With HSE06, we obtain for rubidium oxide (Rb2O) [I4_1/amd] (remark: doubtful: it includes the strain energy of another functional's geometry) a formation energy of -0.69 eV/atom. When Rb2O (Fm-3m) is measured, the formation enthalpy is -339 kJ/mol (298 K). Calculations on KGaSiS4 [I-4] with SevenNet-l3i5 (machine-learned potential) yield a formation energy of -0.87 eV/atom. With LDA, we obtain for V4NiGaC2 [P-6m2] (remark: doubtful: it includes the strain energy of another functional's geometry) a formation energy of -0.46 eV/atom. Calculations on K2RuO2F4 [C2/m] with PBEsol yield a formation energy of -1.98 eV/atom. Calculations on nitrosyl bromide (NOBr) [Pnma] with SevenNet-0+D3(BJ) (machine-learned potential) (remark: doubtful: it relaxed to a cell whose proportions differ from the given one's by over 8%) yield a formation energy of -0.08 eV/atom. With HSE06, we obtain for LaPdGa2Si [I4mm] (remark: doubtful: it includes the strain energy of another functional's geometry) a formation energy of -0.87 eV/atom. Calculations on Al2Ga2N3As [P3m1] with vdW-DF-cx (remark: doubtful: it includes the strain energy of another functional's geometry) yield a formation energy of -0.67 eV/atom. Calculations on Cu3Mo13 [Amm2] with MACE-MPA-0 (machine-learned potential) yield a formation energy of 0.17 eV/atom. With PBEsol, we obtain for Cu2InAlSSe3 [P1] a formation energy of -0.54 eV/atom. With r2SCAN, we obtain for Sr4GeSeBr2 [P2/m] a formation energy of -1.78 eV/atom. With PET-OMat-S (machine-learned potential), we obtain for Fe8Al [I4/mmm] a formation energy of -0.09 eV/atom. Calculations on Sc2Ru6B [Fm-3m] with r2SCAN yield a formation energy of -0.27 eV/atom. With r2SCAN+D3(BJ), we obtain for Nb2WTiO8 [Cmmm] a formation energy of -2.70 eV/atom. With PBEsol, we obtain for CuS2F [C2221] a formation energy of -0.64 eV/atom. With r2SCAN+rVV10, we obtain for MgSc2SiO6 [R-3] a formation energy of -3.42 eV/atom. With PBEsol, we obtain for a two-dimensional (2D) nanosheet of bismuth oxyfluoride (BiOF) a formation energy of -1.78 eV/atom.